First-principles data

Ru on Cu's site at the top of the slip by 1/6[11-2] on (111) in Cu (Fm-3m) was studied in r2SCAN meta-GGA, where its Bader charge of Ru at the site nearest the fault plane equals -0.24 e, its d_min(Ru–X) at the site nearest the fault plane, X = any neighboring atom equals 2.506 angstrom, its Q_Bader(Ru), far from the fault equals -0.24 e, its Ru nearest-neighbour distance far from the fault plane equals 2.556 angstrom and its relaxation volume Ω_rel in the bulk-like region distant from the fault equals 3.0 Å^3.

One Xe atom in amorphous phase of Si4O5N2 (one amorphous cell, at its Si9N2O7 ring bottleneck, nearest atom 1.84 Å from the center in the gas-free matrix, minimum penetrant–matrix distance Xe–O 2.61 Å) was studied in PBE0-D3(BJ) on r²SCAN+rVV10 geometries (remark: not checked against measurements; a learned potential made the glass), where its activation energy for permeation, from the gas phase to the top of the easiest path through the glass equals 4.70 eV and its overall diffusion barrier along the optimal minimum-energy path (MEP) through the glass, referenced to the lowest-energy site equals 4.47 eV.

Within ωB97M-V//r²SCAN+rVV10 with a CCSD(T) cluster correction, the reaction O-H* + Ge2H6 → O-GeH3* + GeH4 on methylated amorphous SiO2 (a model of SiOCH), with 2.8 Si-CH3 and 1.4 OH per nm² (1.45 nm² cell) (remark: not checked against measurements; one patch of a glass that a learned potential made; the slab may have a lower form) is found to have a reaction energy with the products still adsorbed, referenced to the separated reactants of -0.50 eV, an overall reaction energy, separated reactants to separated products of -0.14 eV and a by-product desorption energy of 0.37 eV.

Within ωB97M(2)//PBE0-D3(BJ), the gas-phase reaction SiH3(NHiPr) → SiH3(NH2) + propene (remark: not checked against measurements) is found to have a one-step activation enthalpy at 298 K of 300.1 kJ mol⁻¹.

Within ωB97M-V//ωB97X-D3(BJ), the gas-phase dissociative electron attachment e⁻ + Ni(MeCp)(allyl) → Ni(MeCp) + allyl⁻ (remark: not checked against measurements) is found to have a thermochemical onset at 0 K of 2.42 eV.

A surface N atom (bonded to 2 Si, and to O of the adsorbate; 1.7 Å below the adsorbate-free surface's top heavy atom) beside intact adsorbed RuO4 on amorphous Si3N4 with NH2 and NH surface densities of 4.3 and 4.3 nm⁻², respectively (coverage = 0.86/nm2) was studied in r²SCAN ΔSCF on r²SCAN+rVV10 geometries (remark: its lab check passed, but had no case like this; one small patch, and a learned potential made the glass; the surface is metastable, as it has a lower form; a bond of the surface opens), where its binding energy E_b of the nitrogen 1s level with respect to the vacuum level of the surface without adsorbates (calibrated to one measured line) equals 402.78 eV, its N 1s chemical shift referenced to the substrate's own N 1s line equals 1.76 eV, its initial-state component of the N 1s binding energy shift with respect to the substrate line equals 2.03 eV and its final-state (screening) contribution to the N 1s binding energy shift from the substrate line equals -0.27 eV.

gaseous As(OH)3 (name: trihydroxyarsine) was studied in ωB97X-D3(BJ), where its shortest central atom–ligand distance d(As–O) equals 1.770 angstrom, its longest As–O distance from the central atom to a ligand equals 1.793 angstrom, its smallest ∠(O–As–O) equals 92 deg and its widest O–As–O angle equals 101 deg.

Within r²SCAN+rVV10, a single Co adatom on monolayer WSe2 is found to have a shortest distance to an Se atom at the transition state of the lowest-barrier hop of 2.45 angstrom, an elevation above the unadsorbed surface's outermost atom at the activated state of the easiest hop of 1.83 angstrom, a Bader charge at the saddle point of the lowest-barrier hop of 0.26 e and an unsigned Hirshfeld spin moment of the adatom in the transition state for the easiest hop of 2.50 μ_B.